Task: estimate the PET-OMAD-S (machine-learned potential) result for CaO ((111)-plane biaxial strain: -3%, cell clamped out of plane).
Answer: energy relative to the unstrained cell 21.68 meV/atom and mean in-plane stress, positive in tension -9.115 GPa

Q: What does PET-MAD-S 1.6 (machine-learned potential) give for Li2TlPO4 (space group I-42m) (-1.5% uniaxial strain along [100])?
A: The energy relative to the unstrained cell is 0.280 meV/atom and the uniaxial stress, positive in tension is -0.532 GPa.